crystal; symmetry; case; theory; work function [eV]
HfVGe; I4/mmm; (114) surface; GGA-PBEsol; 4.04